Within PBEsol, BaCdMoWO₈ in I4̄, #82 is found to have a crystal density of 6.376 g/cc, an average nearest-neighbor distance of 1.904 Å, a unit-cell edge length a of 5.434 Å, a c-axis length of 11.60 Å and an average distance from the Cd site to its 8 nearest neighbors of 2.498 Å.

ordered Mg₀.₅Zn₀.₅O in R3̄m, #166 was studied in PBE, where its lowest optical-branch frequency at the BZ center (negative for an imaginary mode) equals 151.6 1/cm, its average high-frequency dielectric constant equals 4.066, its directionally averaged long-wavelength refractive index equals 2.017 and its signed birefringence (n_ε − n_ω) equals -0.015.

YSc₂Al₂N₅ (yttrium scandium aluminum nitride) in Cm, #8 was studied in PBE, where its ΔE_f equals -1.4 eV/atom.

Within PBEsol, a freestanding sheet of GeS₂ is found to have an electron affinity (EA) of 4.1 eV.